Crystal & Symmetry & Case & Functional & Remark & Result \\
\hline
As2 Co2 O5 & C2/c, monoclinic & - & r²SCAN+U & - & elastic shear modulus 22 GPa; Young's modulus E 56 GPa \\
YAlSe3 & Pm & (100) surface & r²SCAN+rVV10 & may be polar & surface energy 0.44 J/m^2 \\
Bi4 Sc5 Se1(110) & I4/mmm, tetragonal & - & DFT-r2SCAN & - & work function Φ 3.90 eV \\
Sr2ZnN2 & I4/mmm & - & DFT-r2SCAN & - & formation enthalpy -0.72 eV/atom \\
ErPbH & P-6m2 & (20-21) surface & r²SCAN+rVV10 & - & surface energy 1.11 J/m^2 \\
Cu2Mn3O8 & C2/m & - & DFT-HSE06 & - & computed energy band gap 2.53 eV \\
Al2CTe & I-42d & - & diffusion Monte Carlo on cohesion (with LDA's fixed nodes) & - & DMC cohesive energy 4.57 eV/atom \\
Si3As4 & P-43m & - & diffusion Monte Carlo on cohesion (with LDA's fixed nodes) & - & DMC cohesive energy 3.67 eV/atom \\